[PBEsol + non-self-consistent spin-orbit coupling on rescaled r2SCAN geometries] niobium arsenide (NbAs) [I41md], free-standing (100) nanofilm (thickness 0.69 nm), 4 layers of atoms, upper face decorated with ordered oxygen adatoms (2.4 nm⁻²), J ∥ [001], T = 300 K (remark: not checked against measurements; a slightly lower magnetic state may exist): ballistic conductance per width = 1.40 G₀/nm, ballistic conductance per cross-sectional area = 0.158 ×10¹⁵ S/m², ratio to the bulk's ballistic conductance per area = 7.85, ratio to the bulk's conductivity (at the same constant relaxation time) = 6.10
[RPBE on rescaled r2SCAN geometries] ZrSi2 [Cmcm], free-standing 3.96 nm thick (010) film, 26 atomic layers, both faces Si-terminated and cut 2.14 Å above the next Zr layer, 300 K, current along [100] (remark: not checked against measurements): ballistic conductance per width (Fermi level shifted by -0.2 eV) = 17.2 G₀/nm, ballistic conductance per width (Fermi level shifted by -0.1 eV) = 16.9 G₀/nm, ballistic conductance per width (Fermi level shifted by +0.1 eV) = 18.9 G₀/nm, ballistic conductance per width (Fermi level shifted by +0.2 eV) = 20.8 G₀/nm
[r²SCAN] copper dialuminide (CuAl2) [I4/mcm], free-standing (101) nanofilm (thickness 0.75 nm), 12-atomic-layer slab, both surfaces Al-terminated, unrelaxed spacing of 0.34 Å to the subsurface Cu layer, ordered O adlayer (4.3 atoms/nm²) on the top surface, T = 300 K, transport along [1-1-1] (remark: not checked against measurements): ballistic conductance per width (Fermi level shifted by -0.2 eV) = 5.23 G₀/nm, ballistic conductance per width (Fermi level shifted by -0.1 eV) = 4.53 G₀/nm, ballistic conductance per width (Fermi level shifted by +0.1 eV) = 4.61 G₀/nm, ballistic conductance per width (Fermi level shifted by +0.2 eV) = 5.28 G₀/nm
[RPBE on rescaled r2SCAN geometries] tantalum nitride (TaN) [Fm-3m], free-standing (100) nanofilm (thickness 0.44 nm), 2-monolayer film, J ∥ [011], 300 K (remark: not checked against measurements): ballistic conductance per width (Fermi level shifted by -0.2 eV) = 9.51 G₀/nm, ballistic conductance per width (Fermi level shifted by -0.1 eV) = 9.86 G₀/nm, ballistic conductance per width (Fermi level shifted by +0.1 eV) = 10.6 G₀/nm, ballistic conductance per width (Fermi level shifted by +0.2 eV) = 10.7 G₀/nm